DFT results

We ran DFT-r2SCAN on BeGeNa2Sb2 (space group P3m1) and found that its theoretical density is 3.978 g/cc, its nearest-neighbor distance averaged over all atoms is 2.788 Å, its unit-cell edge length a is 4.106 Å, its unit-cell parameter c is 10.61 Å and its mean distance d_avg of the 3 nearest atoms from the Sb site is 2.547 Å.
We ran DFT-r2SCAN on MoCo2CuAl4 (space group R-3m) and found that its theoretical density is 6.292 g/cc, its nearest-neighbor distance averaged over all atoms is 2.498 Å, its unit-cell edge length a is 4.153 Å, its unit-cell parameter c is 20.43 Å and its mean distance d_avg of the 8 nearest atoms from the Mo site is 2.571 Å.
We ran r2SCAN+rVV10 on Ge2Te (space group Cmcm) and found that its theoretical density is 5.438 g/cc, its nearest-neighbor distance averaged over all atoms is 2.512 Å, its unit-cell edge length a is 4.127 Å, its unit-cell parameter c is 3.966 Å and its mean distance d_avg of the 4 nearest atoms from the Ge site is 2.504 Å.
When fluorite-type H2Mg is calculated with DFT-r2SCAN, the theoretical density is 1.670 g/cc, the nearest-neighbor distance averaged over all atoms is 2.041 Å, the unit-cell edge length a is 4.713 Å and the mean distance d_avg of the 4 nearest atoms from the H site is 2.041 Å. Experimentally, H2Mg (P42/mnm) has a density of 1.4 g/cm³.
When Cu4TaV3 (space group Pmm2) is calculated with DFT-r2SCAN, the theoretical density is 9.271 g/cc, the nearest-neighbor distance averaged over all atoms is 2.556 Å, the unit-cell edge length a is 3.390 Å, the unit-cell edge length b is 5.594 Å, the unit-cell parameter c is 5.554 Å and the mean distance d_avg of the 14 nearest atoms from the Cu site is 2.751 Å.
We ran DFT-HSE06 on Cu2LaLuO4 (space group P-3m1) and found that its theoretical density is 6.361 g/cc, its nearest-neighbor distance averaged over all atoms is 1.952 Å, its unit-cell edge length a is 3.649 Å, its unit-cell parameter c is 11.43 Å and its mean distance d_avg of the 6 nearest atoms from the Lu site is 2.310 Å.
We ran r2SCAN+rVV10 on I4LiNi (space group P2/m) and found that its theoretical density is 5.343 g/cc, its nearest-neighbor distance averaged over all atoms is 2.715 Å, its unit-cell edge length a is 6.669 Å, its unit-cell edge length b is 3.944 Å, its unit-cell parameter c is 7.049 Å and its lattice angle β of the conventional cell is 106.1 °.
When Ta5W2 (space group C2/m) is calculated with DFT-r2SCAN, the theoretical density is 17.39 g/cc, the nearest-neighbor distance averaged over all atoms is 2.762 Å, the unit-cell edge length a is 10.33 Å, the unit-cell edge length b is 3.256 Å, the unit-cell parameter c is 7.313 Å and the lattice angle β of the conventional cell is 98.80 °.
When C3Ru2Ta2 (space group C2/m) is calculated with DFT-r2SCAN, the theoretical density is 12.06 g/cc, the nearest-neighbor distance averaged over all atoms is 2.089 Å, the unit-cell edge length a is 10.26 Å, the unit-cell edge length b is 3.206 Å, the unit-cell parameter c is 5.210 Å and the lattice angle β of the conventional cell is 105.3 °.
We ran DFT-PBEsol on KO2Ta (space group R3m) and found that its theoretical density is 8.381 g/cc, its nearest-neighbor distance averaged over all atoms is 2.254 Å, its unit-cell edge length a is 2.981 Å, its unit-cell parameter c is 19.46 Å and its mean distance d_avg of the 6 nearest atoms from the K site is 2.604 Å.
We ran r2SCAN+rVV10 on B2BaF2O3 (space group P31m) and found that its theoretical density is 4.756 g/cc, its nearest-neighbor distance averaged over all atoms is 1.627 Å, its unit-cell edge length a is 4.550 Å, its unit-cell parameter c is 4.770 Å and its mean distance d_avg of the 3 nearest atoms from the Ba site is 2.705 Å.
When Ca2SSb2Sr2 (space group I4/mmm) is calculated with DFT-HSE06, the theoretical density is 3.815 g/cc, the nearest-neighbor distance averaged over all atoms is 2.922 Å, the unit-cell edge length a is 5.190 Å, the unit-cell parameter c is 17.16 Å and the mean distance d_avg of the 4 nearest atoms from the S site is 2.595 Å.
When Ta2WO8 (space group Cm) is calculated with DFT-PBEsol, the theoretical density is 7.273 g/cc, the nearest-neighbor distance averaged over all atoms is 1.885 Å, the unit-cell edge length a is 21.00 Å, the unit-cell edge length b is 3.830 Å, the unit-cell parameter c is 3.825 Å and the lattice angle β of the conventional cell is 90.01 °.
When Mo5NbTi4 (space group P4/mmm) is calculated with DFT-r2SCAN, the theoretical density is 7.969 g/cc, the nearest-neighbor distance averaged over all atoms is 2.740 Å, the unit-cell edge length a is 3.177 Å, the unit-cell parameter c is 15.78 Å and the mean distance d_avg of the 8 nearest atoms from the Ti site is 2.742 Å.
When CsO4OsRb (space group I-4) (ordering with I-4 symmetry, 78% of pairs unlike) is calculated with DFT-HSE06, the theoretical density is 4.022 g/cc, the nearest-neighbor distance averaged over all atoms is 2.110 Å, the unit-cell edge length a is 6.742 Å and the unit-cell parameter c is 25.75 Å.
When C18H12Cl4 (space group P-1) is calculated with r2SCAN+D3(BJ), the theoretical density is 1.545 g/cc, the nearest-neighbor distance averaged over all atoms is 1.214 Å, the unit-cell edge length a is 7.254 Å, the unit-cell edge length b is 7.301 Å, the unit-cell parameter c is 8.364 Å and the average distance from the Cl site to the atoms in its nearest-neighbour shell is 1.734 Å.
When Ba2PtIrSb2 (space group P-6m2) is calculated with DFT-PBEsol, the theoretical density is 8.786 g/cc, the nearest-neighbor distance averaged over all atoms is 2.918 Å, the unit-cell edge length a is 4.496 Å, the unit-cell parameter c is 9.777 Å and the mean distance d_avg of the 3 nearest atoms from the Ir site is 2.596 Å.
When ordered Cd0.5Hg0.5S (space group Pmc2_1) is calculated with DFT-HSE06, the theoretical density is 6.083 g/cc and the nearest-neighbor distance averaged over all atoms is 2.551 Å.
We ran r2SCAN+D3(BJ) on C4H6N6Se3 (space group C2/c) and found that its theoretical density is 2.629 g/cc, its nearest-neighbor distance averaged over all atoms is 1.242 Å, its unit-cell edge length a is 13.67 Å, its unit-cell edge length b is 8.242 Å, its lattice angle β of the conventional cell is 92.39 ° and its average distance from the Se site to the atoms in its nearest-neighbour shell is 1.841 Å.
When YGaGe (space group P63/mmc) is calculated with DFT-r2SCAN, the theoretical density is 6.237 g/cc, the nearest-neighbor distance averaged over all atoms is 2.663 Å, the unit-cell edge length a is 4.187 Å, the unit-cell parameter c is 8.109 Å and the mean distance d_avg of the 3 nearest atoms from the Ga site is 2.418 Å.
We ran DFT-PBEsol on Au4Ca2GaGe3 (space group P-4m2) and found that its theoretical density is 9.595 g/cc, its nearest-neighbor distance averaged over all atoms is 2.681 Å, its unit-cell edge length a is 4.286 Å, its unit-cell parameter c is 10.89 Å and its mean distance d_avg of the 16 nearest atoms from the Ca site is 3.369 Å.
When AlMnMo2 (space group F-43m) is calculated with DFT-PBEsol (remark: not the ground state), the theoretical density is 8.113 g/cc, the nearest-neighbor distance averaged over all atoms is 2.630 Å, the unit-cell edge length a is 6.075 Å and the mean distance d_avg of the 8 nearest atoms from the Al site is 2.630 Å.
We ran DFT-r2SCAN on Ge2NbRu4Si2Zr2 (space group Immm) and found that its theoretical density is 8.464 g/cc, its nearest-neighbor distance averaged over all atoms is 2.522 Å, its unit-cell edge length a is 3.854 Å, its unit-cell edge length b is 6.739 Å, its unit-cell parameter c is 13.31 Å and its mean distance d_avg of the 6 nearest atoms from the Nb site is 2.772 Å.
When BrI5Tl2V (space group I4mm) is calculated with DFT-r2SCAN, the theoretical density is 5.899 g/cc, the nearest-neighbor distance averaged over all atoms is 2.893 Å, the unit-cell edge length a is 8.408 Å, the unit-cell parameter c is 9.351 Å and the mean distance d_avg of the 12 nearest atoms from the Tl site is 3.927 Å.